Simulation summary

Crystal, Symmetry, Case, Functional, Remark, Result
AlP (F-43m) with C on 3.12% of the Al sites (7.6×10²⁰ cm⁻³), -, "periodic array of neutral dopants, at the undoped r2SCAN lattice, no spin-orbit coupling", r2SCAN, not checked against measurements, "calculated mean energy of the majority-spin in-gap impurity band above the valence band maximum 1.52 eV; calculated lower edge of the spin-up (majority) impurity band in the bandgap relative to EV 1.22 eV; calculated in-gap IB maximum, E_max − Ev (majority spin) 1.60 eV; occupancy of the majority-spin in-gap impurity band 89 %; degree of localisation on C of the majority-spin impurity band in the gap 23 %; contribution of the atoms neighboring C to the majority-spin in-gap impurity band 40 %"
missing oxygen atom near the interface of o-Hf0.5Zr0.5O2(100) on a-Al2O3, -, "d = 1.9 Å from interface 2 into a-Al2O3, local coordination 3 × Al", TASK, one site in one model; not converged with the cell's size; a lower structure may be missing; the same calculation in HSE06 missed its lab check, thermodynamic transition level (+2/0) with respect to the valence band maximum of orthorhombic Hf0.5Zr0.5O2 3.38 eV
aqueous cleavage of the Si-H bond in SiH(NH2)2-H (cluster model of H-rich nitride or polysilazane) by HF2⁻, -, "1 M etchant, 3 more waters treated explicitly, associative channel", PBE0-D3(BJ)/SMD//B3LYP-D4, this method missed its lab check, "INT3 free energy at 25 °C referenced to infinitely separated reactants (after bond scission, with a new group on the reaction center) 13.7 kJ mol⁻¹; Gibbs free energy of the fourth transition state (H transfer) relative to the separated reactants at 25 °C 15.4 kJ mol⁻¹; relative free energy of the product complex (PC) at 25 °C, with the sum of the isolated reactants set to zero -95.6 kJ mol⁻¹"
Si2Cl6(ads) → SiCl2SiCl3(ads) + Cl(ads) on Si-terminated Mo5Si3(110), -, -, r²SCAN+rVV10//rev-vdW-DF2, the same calculation in rev-vdW-DF2 missed its lab check, activation energy from the adsorbed reactant 0.33 eV; ETS − E(gas-phase reactant) -0.22 eV
gas-phase ion-pair formation e⁻ + TiCl2(OMe)2 → TiCl(OMe)2⁺ + Cl⁻ + e⁻, -, -, CCSD(T)//ωB97X-D3(BJ), not checked against measurements; some of this molecule's thresholds have a large triples correction, thermodynamic threshold energy at 0 K 7.98 eV
Σ9(221)[1-10] STGB in CsCl-type NiAl with Ta substituted for Ni, -, solute concentration per unit boundary area: 4.06 nm⁻², r²SCAN + Landauer transport, this method missed its lab check on pure metals' clean boundaries; a lower structure may exist; may not be converged, RA_doped − RA_clean 0.080 fΩ m²; area-specific resistance 1.20 fΩ m²; mean reflection coefficient for electrons 55.9 %; Landauer–Büttiker conductance per unit area 0.4675 ×10¹⁵ S/m²
amorphous oxide with a metal composition of In:Ga:Zn = 4:1:1, -, O atom (of those within 4 Å) whose 1s level changes most at an O vacancy holding one H (charge +1), LAK on r²SCAN geometries, such values missed their lab check; a learned potential made the glass; some sites include a lasting rearrangement of the glass, "absolute value of C_Q(¹⁷O), averaged over the 3 sites with 3 In + 1 Zn coordination 1.98 MHz; size of the quadrupole coupling C_Q of ¹⁷O, mean over the 4 sites where it's bonded to 4 In 1.96 MHz"
melt-quenched amorphous InGaZnO4 (quench rate 3 K/ps), -, "O vacancy with one H 2.8 Å away (charge 0; as H on metal; the missing O was bonded to 1 Ga and 3 Zn; the metals nearest to the vacant site are Zn at 1.9 Å, In at 2.2 Å, Zn at 2.6 Å, Zn at 2.7 Å and Zn at 3.1 Å)", LAK on r²SCAN geometries, not checked against measurements; a learned potential made the glass; it may ionize in a larger cell; this form is never the stable one in HSE06, "standard deviation of the full EPR spectrum due to In, Ga and H hyperfine splittings 164.8 mT; standard deviation of the full EPR spectrum due to In, Ga and H hyperfine splittings excluding the largest-contributing nucleus 14.5 mT; unpaired-spin participation ratio relative to the cell size (about 170 atoms) 0.067"
wurtzite GaN, P63mc, "Fe on Ga's site next to O on N's site, charge +1, spin 5/2, about Cs symmetry, nucleus: Ga with 4 N at 1.94 to 1.96 Å, 3.17 Å from the atom with the most spin, mean of 2 alike", r²SCAN on HSE06 geometries, -, ⁶⁹Ga quadrupole coupling constant 6.03 MHz; atomic spin population (Voronoi partitioning) 0.010 electrons
zinc blende Ge0.5Si0.5, -, S_Ge defect, HSE06, -, zero-phonon line for electron capture in charge state +2 0.71 eV
interstitial gallium near the interface between amorphous Al2O3 and the underlying amorphous InGa3Zn2O8, -, "1.3 Å into the amorphous InGa3Zn2O8 from interface 1, bonded to 4 O at charge +3, bonded to 1 Ga + 3 O at charge +1", HSE06, one site in one model; the defect moves or rebonds away from this site, "spin-only total magnetic moment of the supercell, charge state +2 1 Bohr magnetons; nearest-neighbor distance of the Ga atom, to O, charge state +2 1.857 Å; IAO charge of the Ga atom, charge state +2 0.90 e; Hirshfeld spin on the main spin-bearing atom, Ga, q = +2 0.38 Bohr magnetons"
"Br-covered CoSi2(111), Si-Co-Si trilayer terminated (8.2 Br per nm², starting from the bare surface)", -, "removal of one surface atom as CoBr3(g), periodic surface cell, 1.10 nm² in area", rev-vdW-DF2//r²SCAN+rVV10, not checked against measurements; an upper bound, "lowest-energy removal cost among the sites examined, any ligands taken off the surface 6.31 eV"